DFT results

## aqueous conversion of [Ta(HPO4)(OH)4(H2O)]⁻ (octahedral, singlet, ligand bound by 1 phosphoryl O, protonated at phosphoryl O) to [Ta(HPO4)(OH)4]⁻ (octahedral, singlet, ligand bound by 2 phosphoryl O, protonated at phosphoryl O), balanced by liquid water; ligand, in any protonation state: phosphate
ωB97M-V/SMD//B3LYP-D4 with no outer waters results
remark: not checked against measurements
standard Gibbs energy change (ΔG°, 25 °C): -0.9 kJ/mol

## amorphous HfO$_{2}$ with 6.7 OH per 100 Å² of surface, reaction BuNH2 → C4H10N* + H* (by N-H scission; BuNH2 = butylamine), 1.19 nm² of surface per supercell
HSE06-D3(BJ)//r²SCAN+rVV10 results
remark: r2SCAN+rVV10 missed its lab check on barriers; a lower path may exist; one patch of a glass that a learned potential made
surface reaction barrier starting from the adsorbed state: 1.29 eV
E$_{TS}$ relative to the separated reactants: -0.28 eV

## low-density amorphous InGaZnO$_{4}$ (5.53 g/cm³), In atom (bonded to 5 O; 3.73 Å from the defect) at an O vacancy holding one H (charge -1; as H on metal; the missing O was bonded to 1 In, 1 Ga and 1 Zn; nearest metals Ga at 1.8 Å, Zn at 1.9 Å, In at 2.6 Å, Ga at 2.8 Å and Ga at 3.4 Å)
r2SCAN results
remark: such values missed their lab check, which had only other elements; a learned potential made the glass; metals trap two of the electrons, and in HSE06 such forms are almost never as stable as charge +1
¹¹⁵In nuclear quadrupole coupling constant (C_Q): 173 MHz
asymmetry η$_{Q}$ of the quadrupole coupling tensor: 0.59

## H-passivated Si(110) slab, one H per top Si atom, with 1.6 H per square nanometre adsorbed on it, periodic surface cell, 1.25 nm² in area
rev-vdW-DF2//r²SCAN+rVV10 results
remark: a rebuilt layer, which a real surface needn't reach; r2SCAN+rVV10 missed its lab check on level shifts
surface-modification-induced change in vacuum level relative to the electrostatic potential at the slab center: 0.06 eV

## (101)-oriented α-cristobalite SiO$_{2}$ with a single-silanol surface concentration of 4.9 × 10¹⁴ cm⁻², Hf atom (in C4H13HfN2O; bonded to 2 N and O, and to 2 O of the surface) of the adsorbed product of the step O-Hf(C5H5)(NMe2)2* + H2O → O-Hf(NMe2)2(OH)* + CpH (earlier: HfCp(NMe2)3 binds at O-H and loses NMe2 as HNMe2), surface concentration Γ = 0.61 nm⁻²
r²SCAN on r²SCAN+rVV10 geometries results
remark: the product may have lower forms
Hf Bader charge (ground state): 2.49 e
final-state Bader charge of Hf, including the core-hole charge: 2.56 e
screening electrons gained by the adsorbate with the core hole (Bader count, which overstates charge transfer): 0.26

## Zr (P63/mmc), N migration by the interstitial mechanism, in the fastest direction, nearly isotropic, under 1 bar of N2, as if the solution stayed dilute and no compound formed
r²SCAN+rVV10 + harmonic transition-state theory on rescaled r²SCAN geometries and vibrations results
remark: the same calculation in r2SCAN missed its lab check on diffusivities; beyond the dilute limit, so only a formal value
log₁₀[Φ/(atoms m⁻¹ s⁻¹)] at 100 °C: 42.4
log₁₀[Φ/(atoms m⁻¹ s⁻¹)] at 400 °C: 31.7
log₁₀[Φ/(atoms m⁻¹ s⁻¹)] at 800 °C: 26.7

## bare RuAl(110) surface, C atom (in C2H5O; bonded to 2 H, O and C) of reacted Si(OEt)4 (split into C6H15O3Si (on Al and Ru) and C2H5O (on Al and Ru)), surface concentration Γ = 1.00 nm⁻²
r²SCAN ΔSCF on r²SCAN+rVV10 geometries results
remark: not checked against measurements; other products may be lower
core-level C 1s binding-energy shift (relative to C bonded to 2 H, O and C in gaseous Si(OEt)4, after adding the adsorbate-free surface's work function): -1.29 eV
initial-state part of the C 1s shift (relative to C bonded to 2 H, O and C in gaseous Si(OEt)4, after adding the adsorbate-free surface's work function): 1.41 eV
final-state (screening) part of the C 1s shift (relative to C bonded to 2 H, O and C in gaseous Si(OEt)4, after adding the adsorbate-free surface's work function): -2.70 eV

## organosilicate glass (SiCOH) in porous form (methyl:Si = 2:3, cell formula Si$_{27}$C$_{18}$O$_{45}$H$_{54}$), one Cl2 molecule, at the bottleneck of one simulation cell, centered 3.03 Å from the nearest atom of the unperturbed glass, shortest guest–host contact Cl···H 2.64 Å
transition-state theory on r²SCAN+rVV10 results
remark: not checked against measurements; the glass is a bond-switching model; for the intact gas, which may also react with the glass; a lower path may be missing; uncertain by an order of magnitude or more; a real film may be far more permeable
log10(P in mol/m/s/Pa) for the given cell, dilute-gas regime, 200 °C: -11.4
log10(P in mol/m/s/Pa) for the given cell, dilute-gas regime, 400 °C: -12.2

## adsorbate-free (111) surface of CoSi$_{2}$ with Si/Co/Si as its top three atomic layers, O atom (bonded to C, and to Si of the surface; one of 2 alike) of intact adsorbed CO2, surface concentration Γ = 0.91 nm⁻²
r²SCAN ΔSCF on r²SCAN+rVV10 geometries results
remark: its lab check passed, but had no case like this
Fermi-referenced O 1s XPS binding energy calibrated to a single measured peak: 531.61 eV

## clean Ru(0001), HfCl4 adsorbed on a full inhibitor layer of butanoic acid (bound by nPrCOOH → C4H7O2* + ½ H2; 6.3 per nm²), less one molecule per cell,, 1.57 nm² of surface per supercell
rev-vdW-DF2//r²SCAN+rVV10 results
remark: not checked against measurements
molecular ΔE$_{ads}$ (negative for binding): -0.30 eV

## BHCl$_{2}$(ads) → BHCl(ads) + Cl(ads) on the Cu(111) surface
optB88-vdW//rev-vdW-DF2 results
remark: not checked against measurements
surface reaction energy ΔE, each adsorbate in its own cell: -0.09 eV

## zinc blende AlP, La$_\text{Al}$
DD-RSH-CAM results
remark: this charge state isn't settled
minimum La–P interatomic distance in charge state +2: 2.79 Å
off-center displacement of La (charge state +2): 1.02 Å
minimum La–P interatomic distance in charge state +1: 2.72 Å
off-center displacement of La (charge state +1): 0.79 Å
minimum La–P interatomic distance in charge state 0: 2.70 Å
off-center displacement of La (charge state 0): 0.72 Å

## antipolar orthorhombic (Pbca) HfO2 with Y on 12.5% of the cation sites and compensating vacancies on 3.12% of the O sites, with the dopants filling adjacent cation planes in turn, normal to the polar phase's a axis, Hf$_{28}$Y$_{4}$O$_{62}$ supercell, zero stress
PBEsol results
remark: not checked against measurements
calculated VBM–CBM gap (counting any defect levels): 3.9 eV

## the gas-phase reaction cyclo[CH(CH3)CH2CH2CH2CH2] → cyclo[C(CH3)CH2CH2CH2CH2] + H
r²SCAN-D4//PBE0-D3(BJ) results
remark: not checked against measurements
molar reaction enthalpy at 298 K: 365.4 kJ/mol

## Yb-substituted wurtzite GaN (8.33% cation-site substitution), no applied stress, one SQS realization with cell contents Ga$_{44}$Yb$_{4}$N$_{48}$
PBEsol results
remark: not checked against measurements
a-axis lattice parameter: 3.229 Å
lattice parameter c: 5.215 Å

## Ga-site-doped InGaZnO$_{4}$ (R3m, Zr/(Zr + Ga) = 4 at.%, N_Zr = 4.9×10²⁰ cm⁻³), periodically doped crystal, Ga and Zn segregated by layer, neutral dopants, cell held at the pristine r2SCAN size and shape, no spin-orbit interaction
r2SCAN results
remark: not checked against measurements
ratio of doped to pristine band group velocity at the Fermi level, with supercell folding corrected for: 0.98
spectral weight of the unfolded band at the Fermi surface: 99 %
Zr character of the band at the Fermi surface: 0.3 %
wavefunction weight of the undoped band on the replaced atom at k$_{F}$: 0.6 %

## polar Pca2₁ phase of ZrO$_{2}$ with 6.25 cat.% Ti, epitaxial constraint: polar phase (001), biaxial strain -3%, orientation of lowest energy for this phase, 1 SQS, Zr$_{30}$Ti$_{2}$O$_{64}$
r²SCAN+rVV10 results
mean q$_{B}$(Ti): 2.35 e
mean q$_{B}$(Zr): 2.69 e
mean q$_{B}$(O): -1.33 e

## gaseous LiH, name: lithium hydride
PBE0-D3(BJ)//ωB97X-D3(BJ) results
remark: not checked against measurements; more diffuse functions might bind the anion more
vertical detachment energy of the anion: 0.44 eV

## t-phase ZrO$_{2}$ (P42/nmc) with 9.38% Pb (cation-site basis) and 4.69% compensating O vacancies (O-site basis), no applied stress, one SQS realization with cell contents Zr$_{29}$Pb$_{3}$O$_{61}$
r²SCAN+rVV10 results
remark: this method missed its lab check; the tetragonal cell is distorted, and is tetragonal only on average
mean static relative permittivity at constant strain: 31.1
lowest principal static dielectric constant at constant strain: 26.1
intermediate principal value of the clamped static dielectric tensor: 31.4
highest principal component of the static clamped-strain permittivity: 35.9

## gas-phase reaction Sc(OMe)3 → ScH(OMe)2 + HCHO
transition-state theory on ωB97M-V//PBE0-D3(BJ) results
remark: not checked against measurements; the saddle lies below the separated products
log10 of the high-pressure-limit unimolecular rate constant k∞ in s⁻¹ at 200 °C: -11.1
log10 of the high-pressure-limit unimolecular rate constant k∞ in s⁻¹ at 300 °C: -6.0
log10 of the high-pressure-limit unimolecular rate constant k∞ in s⁻¹ at 400 °C: -2.4

## clean W(110), reaction HfCp(NMe2)3 → C11H22HfN3* + H* (by C-H scission; HfCp(NMe2)3 = (cyclopentadienyl)tris(dimethylamido)hafnium) at a full inhibitor layer of benzaldehyde (bound by benzaldehyde → C7H5O* + ½ H2; 2.0 per nm²), less one molecule per cell,, 1.48 nm² surface unit cell, gas-phase pressure of 10 Pa
transition-state theory on optB88-vdW//r²SCAN+rVV10 results
remark: not checked against measurements; an unconfirmed saddle; with estimated vibrations
E$_{a}$(from adsorbed state, 250 °C) in the Arrhenius rate law: 0.43 eV
decadic logarithm of the rate coefficient in s⁻¹ for reaction out of the adsorbed state at 250 °C: 9.0
log10 of the backward rate constant (s⁻¹) at 250 °C: 4.1
lg of the reactive collision probability at the surface at 250 °C: 0.0

## monoclinic ZrO2 (P21/c), F on O's site next to interstitial H, in its lowest form at each charge
HSE06 results
remark: the pair may not be bound; not checked against measurements
formation enthalpy change ΔH$_{f}$ of the defect (q = +2, E$_{F}$ = E$_{VBM}$) at -1.5% hydrostatic volumetric strain: 9 meV
formation enthalpy change ΔH$_{f}$ of the defect (q = +2, E$_{F}$ = E$_{VBM}$) at +1.5% hydrostatic volumetric strain: -54 meV
formation enthalpy change of the defect in charge state +2 with -2% equibiaxial strain in the (001) plane, Fermi energy at the valence-band edge: -34 meV
formation enthalpy change of the defect in charge state +2 with +2% equibiaxial strain in the (001) plane, Fermi energy at the valence-band edge: -74 meV
change in defect formation energy at -1% strain under uniaxial stress along [100], charge state +2, Fermi level at the VBM: -48 meV
change in defect formation energy at +1% strain under uniaxial stress along [100], charge state +2, Fermi level at the VBM: 36 meV

## 4H-SiC (P6$_{3}$mc), Cl$_\text{C}$–H$_\text{i}$ complex, 4H polytype, charge -1, spin 1/2, on the hexagonal site of C, about C1 symmetry, nucleus: C with 4 Si at 1.84 to 1.89 Å, 1.84 Å from the atom with the most spin
DD-PBE0 on HSE06 geometries results
carbon-13 contact hyperfine coupling: 20.9 MHz
anisotropic ¹³C HFC A$_{aniso}$ (A∥ = A$_{iso}$ + 2A_aniso): 2.67 MHz
Voronoi atomic spin population ρ: 0.032 electrons

## GeO$_{2}$ model cluster Ge(OH)$_{3}$-OGe(OH)$_{3}$ at the second intermediate of its germanium–oxygen bond cleavage by HF in aqueous medium, 3 further explicit waters, etchant at 1 mol/L, associative path; at this point: adduct
B3LYP-D4/C-PCM results
Ge–O(leaving group) distance: 2.013 Å
d(Ge–F) of the new bond: 1.830 Å
angle between the newly formed bond and the leaving-group bond: 178 degrees